HSE run on MgHf2O5 in Cmcm finished: calculated least direct gap = 6.44 eV, density = 7.22 g/cm³, energy above competing phases = 25 meV/atom
HSE run on CsIr(SO4)2 in C2/m finished: calculated least direct gap = 3.72 eV, calculated band gap with spin-orbit coupling = 3.72 eV, density = 4.70 g/cm³, energy above competing phases = 8 meV/atom
HSE run on Cs6SbTe5O11F7 in P-1 finished: calculated least direct gap = 5.01 eV, calculated band gap with spin-orbit coupling = 4.98 eV
HSE run on Cu2MgSiSe3S in Pmn21 finished: calculated least direct gap = 2.46 eV